r2SCAN predicts that Ta2Ni5Pd5 (space group Pmmm) (-2% uniaxial strain parallel to [010]) has a maximum distance from Ta to its first-shell neighbors of 2.690 Å and a mean strain normal to the load axis of 0.779 %.

PET-OMAD-S (machine-learned potential) predicts that NaInBi (space group P1) has a frequency of the lowest Γ-point optical mode (negative values denote imaginary frequencies) of 40.63 cm-1.

r2SCAN predicts that TiNi2Pt (space group P4/mmm) (-1.5% (001) biaxial strain) has an atomic volume of 12.5 Å³ per atom.

PBEsol gives LaCuO3 (space group R-3c) an average DOS within approximately ±0.4 eV of the Fermi level of 0.261 states/eV per atom.